{"compound": "ordered Zr0.5Hf0.5O2", "space_group": "I41/a", "method": "HSE06@PBE", "calculated band gap [eV]": 6.28}